Simulation summary

Formula; Symmetry; Case; Theory; Remark; Result
amorphous indium zinc oxide with an atomic In:Zn ratio of 1:2; -; Zn atom (bonded to 4 O at 1.90 to 1.99 Å), defect-free, quenched sample 1; HSE06 on r²SCAN geometries; "such values missed their lab check; a learned potential made the glass"; quadrupole coupling C_Q of ⁶⁷Zn -19.0 MHz
gas-phase dissociation Ni(PMe3)⁻ (in loosely held pieces) → Ni⁻ + PMe3; -; -; ωB97M-V//ωB97X-D3(BJ); "not checked against measurements; unsure, as CCSD(T) disagrees; the double hybrid and the other functionals disagree"; dissociation energy at 0 K 0.26 eV
the second intermediate in the aqueous cleavage of the Si-Ge bond of Si(SiH3)2(OH)-GeH3 (a cluster model of SiGe) by F⁻; -; "3 further explicit waters, etchant at 1 mol/L, associative path; at this point: with the bond broken and a new group on the center"; ωB97M-V/SMD//B3LYP-D4; -; "Si-Ge Wiberg bond order (bond to the leaving group) 0.34; intrinsic atomic orbital charge on the central Si 1.00 e; intrinsic atomic orbital charge on the leaving Ge -0.24 e; Si-F Wiberg bond order (new bond) 0.49"
amorphous In-Ga-Zn oxide (In:Ga:Zn = 1:1:2); -; "Zn atom (bonded to 3 O; to 4 O without the defect; 2.50 Å from the defect) at an O vacancy holding one H (charge +1; as H on metal; the missing O was bonded to 1 Ga and 2 Zn; nearest metals Ga at 1.8 Å, Zn at 2.0 Å, Zn at 2.5 Å, Zn at 3.5 Å and Zn at 3.7 Å)"; HSE06 on r²SCAN geometries; "such values missed their lab check; a learned potential made the glass"; quadrupole coupling C_Q of ⁶⁷Zn 48.1 MHz
monoclinic HfO2; P21/c; N on O's site, on the O site with 3 Hf neighbours at a mean 2.08 Å, net spin 1 μB at charge +4 and 0 μB at charge +3, in a metastable form at charge +4; DFT (r2SCAN); "it has rearranged away from the named sites; one charge is never the lowest (negative U)"; "mass-weighted displacement ΔQ between the charge states (+4/+3) 2.71 amu^½ Å; largest displacement of an atom between the charge states (+4/+3) 0.16 Å"
2H-molybdenum(IV) selenide; -; Sn substituting for Se, with the pure elements as reservoirs; rev-vdW-DF2 with HSE06 band edges; not checked against measurements; "formation energy with Fermi level in mid gap 2.59 eV; most stable charge with Fermi level in mid gap -1 e"
TiSi₂ (titanium disilicide); Fddd; In diffusion via vacancies, on Si's site, paired with a vacancy of Si, axes a < b < c, rich limits set by the pure elements or spontaneous vacancies, ignoring other compounds; RPBE on r²SCAN geometries; "the same calculation in r2SCAN missed its lab check; diffusion in real samples may be far faster"; "activation energy of diffusion with equilibrium vacancies (Ti-rich) 2.03 eV; activation energy of diffusion with equilibrium vacancies (Si-rich) 2.81 eV"
InGaZnO₄ (indium gallium zinc oxide); P2/m; antisite Zn on the Ga sublattice next to Al substituting for Ga, Ga and Zn ordered in rows, charge 0, spin 1/2, about Cs symmetry, nucleus: Zn with 4 O at 1.94 to 1.99 Å, part of the defect, 2.54 Å from the atom with the most spin; r²SCAN on HSE06 geometries; -; "quadrupole coupling eQVzz/h of ⁶⁷Zn 8.17 MHz; net spin on the atom (in its Voronoi cell) 0.022 electrons"